Simulation summary

Formula & System & Method & Remark & Result \\
\hline
low-density amorphous structure of InGaZnO4 at 5.53 grams per cubic centimetre & Ga atom (bonded to 5 O at 1.81 to 2.28 Å), defect-free, melt-quenched sample 7 & HSE06 on r²SCAN geometries & such values missed their lab check; a learned potential made the glass & ⁷¹Ga QCC (C_Q) -17.3 MHz \\
In-Ga-Zn oxide (amorphous, 2:1:1 metal atomic ratio) & Ga atom (bonded to 4 O; 2.72 Å from the defect) at an O vacancy holding one H (charge -1; as H on metal; the missing O was bonded to 1 In and 2 Ga; nearest metals Ga at 1.9 Å, In at 2.0 Å, Ga at 2.7 Å, Zn at 3.1 Å and Zn at 3.3 Å) & DFT (r2SCAN) & such values missed their lab check; a learned potential made the glass; it may ionize in a larger cell; metals trap two of the electrons, and in HSE06 such forms are almost never as stable as charge +1 & ⁷¹Ga QCC (C_Q) -19.4 MHz; electric field gradient asymmetry parameter 0.61 \\
In-Ga-Zn oxide (amorphous, 1:1:2 metal atomic ratio) & Ga atom (bonded to 5 O; to 4 O without the defect; 2.50 Å from the defect) at interstitial H (charge -1; as a hydroxyl; nearest metals Zn at 2.3 Å, Zn at 2.3 Å, Ga at 2.5 Å, Ga at 2.8 Å and In at 3.0 Å) & DFT (r2SCAN) & such values missed their lab check; a learned potential made the glass; metals trap two of the electrons, and in HSE06 such forms are almost never as stable as charge +1 & ⁷¹Ga QCC (C_Q) -10.1 MHz; electric field gradient asymmetry parameter 0.74 \\
In-Ga-Zn oxide (amorphous, 1:3:2 metal atomic ratio) & Ga atom (bonded to 4 O; 3.69 Å from the defect) at an O vacancy holding one H (charge -1; as H on metal; the missing O was bonded to 3 Ga; nearest metals Ga at 1.4 Å, In at 2.1 Å, Zn at 2.4 Å, Ga at 3.3 Å and Ga at 3.4 Å) & LAK on r²SCAN geometries & such values missed their lab check; a learned potential made the glass; metals trap two of the electrons, and in HSE06 such forms are almost never as stable as charge +1; the sign means little, as η is near 1 & ⁷¹Ga QCC (C_Q) -9.8 MHz \\
a-InGaO (In:Ga = 1:5) & Ga atom (bonded to 4 O; 3.12 Å from the defect) at interstitial H (charge -1; as a hydroxyl; nearest metals Ga at 2.5 Å, Ga at 2.5 Å, Ga at 2.7 Å, Ga at 3.0 Å and Ga at 3.1 Å) & DFT (r2SCAN) & such values missed their lab check; a learned potential made the glass; metals trap two of the electrons, and in HSE06 such forms are almost never as stable as charge +1; includes a lasting rearrangement of the glass & ⁷¹Ga QCC (C_Q) 12.1 MHz; electric field gradient asymmetry parameter 0.77 \\
amorphous In-Ga oxide (In:Ga = 3:1) & Ga atom (bonded to 5 O at 1.87 to 2.15 Å), defect-free, quenched sample 1 & DFT (r2SCAN) & such values missed their lab check; a learned potential made the glass & ⁷¹Ga QCC (C_Q) -9.5 MHz; electric field gradient asymmetry parameter 0.51 \\
a-GaZnO (Ga:Zn = 2:1) & Ga atom (bonded to 4 O at 1.80 to 1.93 Å), defect-free, melt-quenched sample 1 & r²SCAN with semicore states & such values missed their lab check; a learned potential made the glass & ⁷¹Ga QCC (C_Q) 18.6 MHz \\
amorphous In-Ga oxide (In:Ga = 1:2) & Ga atom (bonded to 4 O; to 5 O without the defect; 2.26 Å from the defect) at an O vacancy (charge 0; the missing O was bonded to 4 Ga; nearest metals Ga at 1.8 Å, Ga at 2.1 Å, Ga at 2.3 Å, Ga at 2.3 Å and Ga at 3.2 Å) & LAK on r²SCAN geometries & such values missed their lab check; a learned potential made the glass & ⁷¹Ga QCC (C_Q) 18.0 MHz \\
amorphous Ga2O3 & Ga atom (bonded to 5 O at 1.88 to 2.05 Å) (the lower in coupling of 2 such), defect-free, quenched sample 3 & HSE06 on r²SCAN geometries & such values missed their lab check; a learned potential made the glass & ⁷¹Ga QCC (C_Q) -14.0 MHz \\
amorphous In-Ga-Zn oxide (In:Ga:Zn = 3:1:1) & Ga atom (bonded to 4 O; 3.97 Å from the defect) at an O vacancy (charge +2; the missing O was bonded to 2 In, 1 Ga and 1 Zn; nearest metals Zn at 2.1 Å, In at 2.5 Å, In at 2.5 Å, Ga at 2.7 Å and In at 3.5 Å) & LAK on r²SCAN geometries & such values missed their lab check; a learned potential made the glass; includes a lasting rearrangement of the glass; the sign means little, as η is near 1 & ⁷¹Ga QCC (C_Q) 19.1 MHz \\
a-GaZnO (Ga:Zn = 1:2) & Ga atom (bonded to 4 O; 3.67 Å from the defect) (the lower in coupling of 2 such) at an O vacancy holding one H (charge -1; as H on metal; the missing O was bonded to 2 Ga and 2 Zn; nearest metals Ga at 1.8 Å, Zn at 2.6 Å, Zn at 2.8 Å, Zn at 3.3 Å and Zn at 3.4 Å) & DFT (r2SCAN) & such values missed their lab check; a learned potential made the glass; metals trap two of the electrons, and in HSE06 such forms are almost never as stable as charge +1; includes a lasting rearrangement of the glass & ⁷¹Ga QCC (C_Q) -11.3 MHz; electric field gradient asymmetry parameter 0.17 \\
In-Ga-Zn oxide (amorphous, 2:1:2 metal atomic ratio) & Ga atom (bonded to 4 O; 3.80 Å from the defect) at interstitial H (charge -1; as H on metal; nearest metals Zn at 1.6 Å, Zn at 1.7 Å, Ga at 2.8 Å, Zn at 3.3 Å and Ga at 3.3 Å) & LAK on r²SCAN geometries & such values missed their lab check; a learned potential made the glass; usually not the lowest form at this charge & ⁷¹Ga QCC (C_Q) -22.5 MHz \\
amorphous In-Ga-Zn oxide (In:Ga:Zn = 2:2:1) & Ga atom (bonded to 4 O; 2.29 Å from the defect) at interstitial H (charge -1; as a hydroxyl; nearest metals Ga at 2.3 Å, In at 2.6 Å, In at 2.7 Å, Ga at 2.7 Å and In at 2.9 Å) & DFT (r2SCAN) & such values missed their lab check; a learned potential made the glass; the structure isn't a minimum in HSE06; metals trap two of the electrons, and in HSE06 such forms are almost never as stable as charge +1 & ⁷¹Ga QCC (C_Q) -8.5 MHz; electric field gradient asymmetry parameter 0.86 \\
In-Ga-Zn oxide (amorphous, 1:2:1 metal atomic ratio) & Ga atom (bonded to 4 O at 1.80 to 1.86 Å), defect-free, melt-quenched sample 1 & LAK on r²SCAN geometries & such values missed their lab check; a learned potential made the glass & ⁷¹Ga QCC (C_Q) -10.3 MHz \\
amorphous In-Ga-Zn oxide (In:Ga:Zn = 4:2:3) & Ga atom (bonded to 6 O; to 5 O without the defect; 3.86 Å from the defect) at interstitial H (charge -1; as H on metal; nearest metals Zn at 1.6 Å, Zn at 2.0 Å, Ga at 2.5 Å, In at 3.2 Å and In at 3.2 Å) & HSE06 on r²SCAN geometries & such values missed their lab check; a learned potential made the glass; usually not the lowest form at this charge & ⁷¹Ga QCC (C_Q) 20.8 MHz \\
a-GaZnO (Ga:Zn = 5:1) & Ga atom (bonded to 5 O; 3.33 Å from the defect) at an O vacancy (charge +2; the missing O was bonded to 1 Ga and 2 Zn; nearest metals Ga at 2.3 Å, Zn at 2.9 Å, Ga at 2.9 Å, Zn at 2.9 Å and Ga at 3.3 Å) & LAK on r²SCAN geometries & such values missed their lab check; a learned potential made the glass & ⁷¹Ga QCC (C_Q) 14.7 MHz \\